Computed values

Within PBEsol, O randomly substituted for N in cubic titanium mononitride (Fm-3m) (5.8 defects per 100 lattice sites, i.e. 12% of the N sublattice) is found to have a minimum O–O nearest-neighbor distance of 2.89 Å, a d_min(O–N) of 2.91 Å, a d_min(O–Ti) of 2.08 Å, a minimum N–N nearest-neighbor distance of 2.94 Å, a d_min(N–Ti) of 2.00 Å and a minimum Ti–Ti nearest-neighbor distance of 2.80 Å.
the ZrF⁺ + OH⁻ channel in the electron-impact ion-pair dissociation of gas-phase ZrF(OH) was studied in B2GP-PLYP-D3(BJ)//ωB97X-D3(BJ) (remark: not checked against measurements; a ground state's spin is unsure), where its reaction threshold energy from thermochemistry at 0 K equals 10.50 eV.